{"compound": "OH-terminated α-cristobalite SiO2(101) with 4.9 single Si-OH groups per nm²", "system": "band of the O-H stretch of OH bonded to Si (the higher in wavenumber of 2 such; one mode per cell) at the reacting site after the step Zn-O-H* + HfCl4 → Zn-O-HfCl3* + HCl (earlier: ZnMe2 binds at O-H and loses Me as CH4, then H2O replaces the grafted group's Me with OH, releasing CH4), 1.6 nm² per periodic cell", "method": "DFT-PBEsol", "remark": "not checked against measurements; the product may have lower forms; rough, from few k-points", "infrared intensity (per cell, summed over both in-plane directions) [km/mol]": 5.2}